Computed values

La2CuAl2 (C2/m) by r2SCAN -> resistivity–mean free path product along the worst axis 31.8 ×10⁻¹⁶ Ω m²
CaMgAu6 (P4/mmm) by r2SCAN -> resistivity–mean free path product along the worst axis 10.5 ×10⁻¹⁶ Ω m²
BaCaAu2In (I-4m2) by r2SCAN -> resistivity–mean free path product along the worst axis 26.5 ×10⁻¹⁶ Ω m²
Y2ZnIn3 (Fmmm) by r2SCAN -> resistivity–mean free path product along the worst axis 19.9 ×10⁻¹⁶ Ω m²
Zr5Pb3S (P63/mcm) by r2SCAN -> resistivity–mean free path product along the worst axis 42.9 ×10⁻¹⁶ Ω m²
MgPtSbO6 (P-31c) by r2SCAN -> resistivity–mean free path product along the worst axis 49.8 ×10⁻¹⁶ Ω m², degree of transport spin polarisation -99 %
Ti3TaNi12 (P4/mmm) by r2SCAN -> resistivity–mean free path product along the worst axis 26.2 ×10⁻¹⁶ Ω m²
Ti8FeAu3 (P4/mmm) by r2SCAN -> resistivity–mean free path product along the worst axis 45.8 ×10⁻¹⁶ Ω m²
Y4Ni2InSn4 (C2/m) by r2SCAN -> resistivity–mean free path product along the worst axis 46.0 ×10⁻¹⁶ Ω m²
Nb2Ga3Ge (C2/m) by r2SCAN -> resistivity–mean free path product along the worst axis 44.8 ×10⁻¹⁶ Ω m²
La2Fe9Al (Cmmm) by r2SCAN -> resistivity–mean free path product along the worst axis 20.1 ×10⁻¹⁶ Ω m², degree of transport spin polarisation 33 %
WFeP (Pnma) by r2SCAN -> resistivity–mean free path product along the worst axis 48.6 ×10⁻¹⁶ Ω m²